Simulation summary

Compound, Symmetry, Functional, Result
NbRuRhAu, Pmmm, r2SCAN meta-GGA, average Bader volume of Nb 12.3 Å^3; average Bader volume of Ru 15.6 Å^3; average Bader volume of Rh 15.5 Å^3; average Bader volume of Au 17.5 Å^3
Ba-Sr-Zn compound BaSr3Zn, Pm-3m, r2SCAN meta-GGA, reflectance at 450 nm 48 %; reflectance at 550 nm 53 %; reflectance at 633 nm 59 %; reflectance at 650 nm 60 %
CsHgCo2Br8 (cesium mercury cobalt bromide), R-3, r2SCAN+U+rVV10, total magnetic moment per atom 0.00 μ_B/atom
EuNbO3, Imma, r2SCAN meta-GGA, "unscreened plasma frequency 4.19 eV; vF,rms 5.10 ×10⁵ m/s; electrical resistivity times electron MFP 14.8 ×10⁻¹⁶ Ω m²; lowest free-carrier plasma energy 4.15 eV; highest plasma frequency ωp in any direction 4.24 eV; ρλ along the most favorable axis 14.5 ×10⁻¹⁶ Ω m²"